Compound  Space group  Case  Functional  Remark  Result
Sc(CH3C(CH2)CH3)Cp2 adsorbed on Al/Sc-terminated Al3Sc(111)  -  -  RPBE//rev-vdW-DF2  the same calculation in rev-vdW-DF2 missed its lab check; some starts fell apart, so it may be short-lived  ΔE_f (vs. Sc(s), CH₄(g), H₂(g)) 14.88 eV
AlH(N(CH3)2) adsorbed on Mo(110)  -  -  optB88-vdW//rev-vdW-DF2  the same calculation in rev-vdW-DF2 missed its lab check; a bond is so stretched that an adsorbate may be little more than its pieces  formation energy w.r.t. Al(s) + CH₄(g) + NH₃(g) + H₂(g) -0.43 eV
SiO₂/GaN(11̄00) interface with a nearby oxygen vacancy  -  5.4 Å into the amorphous SiO2 from interface 2, at a site bonded to 2 Si, Fermi level at the VBM of GaN, against O2 molecules  HISS  one site in one model; not checked against measurements  defect formation energy in charge state +2 3.85 eV; defect formation energy in charge state +1 5.18 eV; defect formation energy in charge state 0 5.87 eV
ZrCpCl2 adsorbed on Si-terminated ZrSi2(021) (axes c < a < b)  -  -  rev-vdW-DF2  this method missed its lab check  formation energy w.r.t. Zr(s) + CH₄(g) + HCl(g) + H₂(g) -0.53 eV
SiCH3 adsorbed on Ni(111)  -  -  r2SCAN+rVV10//rev-vdW-DF2  the same calculation in rev-vdW-DF2 missed its lab check  formation energy relative to CH₄(g), SiH₄(g) and H₂(g) -1.07 eV
chlorine interstitial defect in amorphous In-Ga-Zn oxide of metal composition In:Ga:Zn = 2:1:1  -  at a site where it rests at charge -1 as a chloride ion, with Cl bonded to Zn at 2.53 Å, Ga at 2.58 Å, In at 2.68 Å, Fermi level at the conduction band minimum, against ½Cl2  HSE  a learned potential made the glass; not checked against measurements; one site in one model  formation energy in charge state -1 -0.29 eV
H at an interstitial site in amorphous In-Zn oxide (In:Zn = 1:1 at. ratio)  -  mean over 3 sites with 3 Zn around the hydroxyl's O, Fermi level at the conduction band minimum, against ½H2  HSE  a learned potential made the glass; not checked against measurements  formation energy in charge state +1 -1.15 eV
Ru(CH2CHCHCH)(PhEt) adsorbed on Ru(10-15)  -  PhEt: ethylbenzene  RPBE//rev-vdW-DF2  the same calculation in rev-vdW-DF2 missed its lab check  ΔE_f (vs. Ru(s), CH₄(g), H₂(g)) 12.19 eV
fluorine incorporated in place of oxygen in an amorphous In-Zn-O network (In-to-Zn ratio of 2 to 1)  -  at an O site originally bonded to Zn at 1.89 Å, Zn at 1.98 Å, In at 2.15 Å, In at 2.18 Å, Fermi level at the conduction band minimum, against ½F2 and ½O2  HISS  a learned potential made the glass; not checked against measurements; one site in one model  formation energy in charge state +1 -0.76 eV; formation energy in charge state -1 1.16 eV
CH₃CCH₃(ads) on NiSi₂(111) with Si termination  -  -  r2SCAN+rVV10//rev-vdW-DF2  the same calculation in rev-vdW-DF2 missed its lab check  formation energy referenced to gas-phase CH₄ and H₂ 2.59 eV
SiN(CH₃)₂(ads) on Mo₃Si(110) with Si termination  -  -  r2SCAN+rVV10//rev-vdW-DF2  the same calculation in rev-vdW-DF2 missed its lab check  formation energy relative to CH₄(g), NH₃(g), SiH₄(g) and H₂(g) 0.77 eV
O at an interstitial site in amorphous Ga-Zn oxide (Ga:Zn = 1:5 at. ratio)  -  at a site where it rests at charge 0 as a peroxide ion, with O bonded to Zn at 2.03 Å, Zn at 2.04 Å, and O bonded to Zn at 1.90 Å, Zn at 2.16 Å, Fermi level at the conduction band minimum, against ½O2  r²SCAN  a learned potential made the glass; not checked against measurements, and a related check on crystals missed; a single hole may be bound too weakly; one site in one model  formation energy in charge state -1 -0.52 eV
oxygen vacancy near the interface of silicon (001) with Si₂N₂O  -  0.5 Å into the amorphous Si2N2O from interface 2, at a site bonded to 2 Si, Fermi level at the VBM of Si, against O2 molecules  r²SCAN  one site in one model; not checked against measurements  defect formation energy in charge state 0 3.94 eV
Mo(NH)F5 adsorbed on Mo/N-terminated β-Mo2N(001)  -  -  optB88-vdW//rev-vdW-DF2  the same calculation in rev-vdW-DF2 missed its lab check  formation energy w.r.t. Mo(s) + HF(g) + NH₃(g) + H₂(g) -5.59 eV
fluorine incorporated in place of oxygen in an amorphous In-Ga-O network (In-to-Ga ratio of 1 to 2)  -  at an O site originally bonded to Ga at 1.81 Å, Ga at 1.86 Å, In at 2.06 Å, Fermi level at the conduction band minimum, against ½F2 and ½O2  HISS  a learned potential made the glass; not checked against measurements; one site in one model; the ion has left its site, so it's more like an interstitial near a neutral vacancy  formation energy in charge state -1 0.35 eV
Ti(cyclo[CCHCHCHCHCH]) adsorbed on Si-terminated TiSi(210) (axes b < c < a)  -  -  optB88-vdW//rev-vdW-DF2  the same calculation in rev-vdW-DF2 missed its lab check  ΔE_f (vs. Ti(s), CH₄(g), H₂(g)) 5.34 eV
adsorbed (CH₃)₃CN on ε-TaN(101̄1) (N termination)  -  -  r2SCAN+rVV10//rev-vdW-DF2  the same calculation in rev-vdW-DF2 missed its lab check  formation energy relative to CH₄(g), NH₃(g) and H₂(g) 0.74 eV
interstitial O in amorphous InGaZnO4 of low density (5.24 g/cm³)  -  at a site where it rests at charge 0 as a peroxide ion, with O bonded to In at 2.18 Å, In at 2.21 Å, and O bonded to Ga at 1.96 Å, In at 2.22 Å, Fermi level at the conduction band minimum, against ½O2  HSE  a learned potential made the glass; not checked against measurements, and a related check on crystals missed; a single hole may be bound too weakly; one site in one model; a lower form of another sort isn't counted  formation energy in charge state -1 -0.16 eV
OH(ads) on Al₃Ta(110) with Al termination  -  -  r2SCAN+rVV10//rev-vdW-DF2  the same calculation in rev-vdW-DF2 missed its lab check  formation energy referenced to gas-phase H₂O and H₂ -1.54 eV
CHOH adsorbed on Rh(111) precovered with 6.0 Cl per nm²  -  1.01 nm² cell  RPBE//rev-vdW-DF2  the same calculation in rev-vdW-DF2 missed its lab check on clean surfaces  formation energy relative to CH₄(g), H₂O(g) and H₂(g) 2.04 eV; change in adsorption energy relative to the clean surface (positive = weaker binding) 0.13 eV
interstitial H near the interface of ZrO2/SiO2 on Si(001)  -  1.7 Å into the amorphous SiO2 from interface 1, the upper (001) face of Si against SiO2, bonded to 1 O at charge +1, bonded to 1 Si at charge -1, Fermi level at the VBM of Si, against H2 molecules  HISS  one site in one model; not converged with the cell's size; its depth differs with its charge; not checked against measurements  defect formation energy in charge state -1 2.15 eV
MoHCp2 adsorbed on Si-terminated tetragonal MoSi2(112)  -  -  r2SCAN+rVV10//rev-vdW-DF2  the same calculation in rev-vdW-DF2 missed its lab check  ΔE_f (vs. Mo(s), CH₄(g), H₂(g)) 11.29 eV
SiH₂F(ads) on TaSi₂(101̄2) with Si termination  -  -  r2SCAN+rVV10//rev-vdW-DF2  the same calculation in rev-vdW-DF2 missed its lab check  formation energy relative to HF(g), SiH₄(g) and H₂(g) -2.12 eV
C1 Ta2  P3̄m1  Va(Ta)⁰  optB86b-vdW on r2SCAN geometries  not checked against measurements  E_f (bulk Ta reference) 5.49 eV